First-principles data

| crystal | space group | case | functional | remark | E$_{vac}$ − E$_{CBM}$ [eV] |
|---|---|---|---|---|---|
| ordered CdS$_{0.6}$Se$_{0.4}$(100) surface | Immm | d$_{slab}$ = 7.7 Å | DFT (r2SCAN) | - | 4.76 |
| SrAuSbTe$_{3}$(010) surface | P2$_{1}$/m | d$_{slab}$ = 11.0 Å | DFT (r2SCAN) | - | 3.84 |
| RbNiBr3 | P63/mmc | (10-10) surface, 18.8 Å film | DFT (r2SCAN) | not the ground state | 3.66 |
| SrZnO$_{2}$(10$\bar{1}$0) surface | P3$_{1}$21 | d$_{slab}$ = 6.5 Å | hybrid DFT (HSE06) | - | 1.82 |
| K$_{2}$SnBr$_{4}$(100) surface | C2/m | d$_{slab}$ = 12.4 Å | HSEsol | - | 3.34 |
| scheelite-type NdAsO$_{4}$(001) surface | - | d$_{slab}$ = 5.7 Å | SCAN+rVV10 | - | 4.44 |
| Li$_{3}$OsO$_{4}$(010) surface | C2/m | d$_{slab}$ = 5.8 Å | r2SCAN+D3(BJ) | not the ground state | 4.17 |
| Tl$_{2}$ZrBr$_{6}$(110) surface | C2/m | d$_{slab}$ = 11.9 Å | DFT (r2SCAN) | doubtful: the cells may differ in a second way, such as a distortion that only some of them made, so their differences needn't come from the stated change | 4.01 |
| CsRbBr$_{2}$F$_{2}$(100) surface | I4mm | d$_{slab}$ = 8.3 Å | hybrid DFT (HSE06) | - | 2.41 |
| Po$_{2}$Bi$_{2}$S | R$\bar{3}$m | 2D sheet, number of layers: 2 | r2SCAN+rVV10 | - | 4.37 |
| Sb2SeTe2 | P-1 | sheet, 1 layer | r2SCAN+D3(BJ) | - | 4.34 |
| SiTe$_{2}$ | - | point defect $\mathrm{Vac_{Si}}^{0}$ in a sheet, 24-atom supercell | HSE12 | - | 3.45 |
| CoPTe(010) surface | Pca2$_{1}$ | d$_{slab}$ = 11.6 Å | DFT (PBEsol) | - | 4.56 |
| Yb$_{2}$OS$_{2}$(010) surface | P2$_{1}$/c | d$_{slab}$ = 13.4 Å | hybrid DFT (HSE06) | 4f levels left out | 2.97 |
| MgHg$_{2}$ZnS$_{4}$(11$\bar{2}$0) surface | R3m | d$_{slab}$ = 4.0 Å | DFT (PBEsol) | - | 3.63 |
| HgZn$_{2}$S$_{2}$Te(100) surface | Imm2 | d$_{slab}$ = 6.0 Å | DFT (PBEsol) | - | 3.92 |
| MgAs$_{2}$O$_{6}$(11$\bar{2}$0) surface | P$\bar{3}$1m | d$_{slab}$ = 7.2 Å | SCAN+rVV10 | - | 5.46 |
| MgHg$_{4}$STe$_{4}$(010) surface | Imm2 | d$_{slab}$ = 9.1 Å | mBEEF | - | 4.34 |
| YAgSe$_{2}$(001) surface | P$\bar{4}$2$_{1}$m | d$_{slab}$ = 12.8 Å | hybrid DFT (HSE06) | - | 3.36 |
| SrMn$_{2}$F$_{6}$(10$\bar{1}$1) surface | P$\bar{3}$1m | d$_{slab}$ = 7.0 Å | HISS | - | 1.71 |
| Rb$_{2}$NaRhCl$_{6}$(11$\bar{2}$0) surface | P$\bar{3}$m1 | d$_{slab}$ = 10.4 Å | MS2 | - | 3.93 |
| HgZn$_{2}$S$_{2}$Se(11$\bar{2}$0) surface | R3m | d$_{slab}$ = 5.9 Å | hybrid DFT (HSE06) | - | 3.73 |
| CsCuS | Cmcm | (100) surface, 5.3 Å film | DFT (PBEsol) | - | 0.76 |
| TaWReS$_{6}$ | Cm | 2D sheet, 1L | optB88-vdW | - | 4.62 |